Simulation summary

r²SCAN+U gives La2CoMnO6 in P21/c an E<sub>f</sub> of -2.8 eV atom⁻¹.
r²SCAN+rVV10 gives Cs2IrCl6 in I4/mmm an E<sub>f</sub> of -1.6 eV atom⁻¹.